Calculations on the (100) surface plane of La2SbTe3 in P4/nmm (4.4 Å thin film) with DFT (PBEsol) yield a work function of 5.11 eV.

Calculations on the (11-20) surface of MgYNi2Ga2 in P-3m1 (6.2 Å film) with DFT (PBEsol) yield a work function of 4.21 eV.

Calculations on the (111) surface plane of ordered W0.5Mo0.5 in Fd-3m (14.5 Å thin film) with DFT-LDA yield a work function of 3.95 eV.

Calculations on the (110) surface plane of V3Cr5 in P4/mmm (6.1 Å thin film) with r2SCAN meta-GGA yield a work function of 4.89 eV.

With v2-sregTM, we obtain for a (0001) film of Mn3Co (~8 Å thick) a work function of 5.13 eV.

With r2SCAN+SOC, we obtain for the (010) surface plane of Pd2In in Pnma (8.4 Å thin film) a work function of 4.46 eV.

With r2SCAN meta-GGA, we obtain for the (101) surface plane of tetragonal U3Si (4.8 Å thin film) a work function of 3.59 eV.

Calculations on a sheet of Cu2Bi2O2SSe in P4mm (2 layers) with r2SCAN+D3(BJ) (remark: doubtful) yield a work function of 6.25 eV.

Calculations on the (001) surface plane of SrSi2-type BaSi2 (8.3 Å thin film) with DFT-LDA yield a work function of 3.37 eV.

With DFT (PBEsol), we obtain for the (001) surface plane of Ni4Au3 in I4/mmm (12.1 Å thin film) a work function of 5.15 eV.

With DFT (PBEsol), we obtain for the (001) surface of VTaO4 in P21/c (10.0 Å film) a work function of 4.34 eV.

Calculations on the (11-20) surface of PtAuBi2 in R-3m (6.0 Å film) with r2SCAN meta-GGA yield a work function of 4.55 eV.